Computed values

4H-SiC [P6_3mc], La_Si defect, 1×10²⁰ cm⁻³ defects of charge -1 on quasi-cubic Si sites of the 4H lattice, mean over crystal directions, ignoring scattering by free carriers by HSE06 (partly with r²SCAN force constants) + T-matrix and Boltzmann transport (remark: the same calculation in r2SCAN missed its lab check on dopants that give free carriers; the defect's scattering is probably a little low; from a small supercell, whose images affect the defect strongly) -> phononic thermal conductivity k_ph at 200 K 173 W/(m·K), phononic thermal conductivity k_ph at 400 K 109 W/(m·K), phononic thermal conductivity k_ph at 600 K 82.4 W/(m·K)